Simulation summary

alpha-quartz SiO₂, B on the Si site complexed with interstitial Na (B_Si–Naᵢ), C1 geometry, q = 0; RPBE at r2SCAN's lattice; interatomic distance d_B–O from the defect B, averaged over 2 adjacent O atoms 1.449 Å
zinc-blende BN, As on the B site (As_B), +2 charge state, 1 × 10²⁰ defects per cm³, excluding phonon scattering by free carriers; r2SCAN + T-matrix and Boltzmann transport (remark: this method missed its lab check on dopants that give free carriers; the defect's scattering is probably a little low); lattice thermal conductivity κL at 300 K for a boundary mean free path of 20 nm 55.7 W/m·K; lattice thermal conductivity κL at 300 K for a boundary mean free path of 100 nm 132 W/m·K; lattice thermal conductivity κL at 300 K for a boundary mean free path of 1000 nm 222 W/m·K